Computed values

- RaWS4 [I4_1/acd]: HSE06 hybrid DFT calculated minimum direct band gap 2.88 eV
- Be2GeSi7O18 [P1], carriers: electrons: HSE06 hybrid DFT HSE06 minimum same-k energy spacing from the lowest conduction band to the next near the conduction band minimum (up to 5 eV) 0.96 eV
- Hf15Ti7RuWO48 [Cmm2]: r²SCANh mean atomic volume 11.7 Å^3/atom
- Zr4W3Re5 [Pm], (021) surface: r2SCAN meta-GGA γ_surf 3.07 J/m²
- CoNiSn3 [P3m1], (0001) surface: RPBE ΔE_H (RPBE) -0.15 eV
- GeAs2O5 [Pbcn]: r2SCAN meta-GGA K_0 101 GPa
- BaCu2Si [Pmmn], (1 2 1) facet: r2SCAN meta-GGA γ_surf 0.82 J/m²
- LiSr2Si3 [Fddd], elements: metals: r2SCAN meta-GGA E_form of the lowest-energy stoichiometric antisite pair 0.91 eV
- Na3TlY4Se2S6 [R-3m]: r2SCAN meta-GGA mean atomic volume 24.6 Å^3/atom
- Sr3Po2Br2 [R-3m]: HSE06 hybrid DFT calculated band-gap energy 2.84 eV
- ZrMoO4 [P2_1/c]: SCAN (remark: the magnetic order is undecided) net spin moment 0.00 μB per atom
- La7Ni8ScO16(O2)8 [P1]: r²SCAN+U mean atomic volume 12.7 Å^3/atom